First-principles data

| Formula | System | Method | Remark | Result |
|---|---|---|---|---|
| bare tungsten(110) | reaction [C5H14NSi]* + SiH2I2 → I* + [C5H14NSi]SiH2I* at a full inhibitor layer of (dimethylamino)trimethylsilane (bound by SiMe3(NMe2) → SiC5H14N* + ½ H2; 2.0 per nm²), 1.48 nm² supercell | rev-vdW-DF2//r²SCAN+rVV10 | not checked against measurements; a product has no bond to the surface, and might desorb; other bonds change too | final-state energy with products adsorbed, relative to reactants at infinite separation -1.97 eV |
| bond cleavage in adsorbed SiClN(C(CH₃)(NCH(CH₃)₂))(CH(CH₃)₂) yielding the adsorbates SiN(C(CH₃)(NCH(CH₃)₂))(CH(CH₃)₂) and Cl on CoSi(100) with mixed Co/Si termination | - | r²SCAN+rVV10//rev-vdW-DF2 | not checked against measurements; the slab's lower magnetic state isn't used | reaction energy E_rxn, non-interacting separate adsorbates 0.12 eV |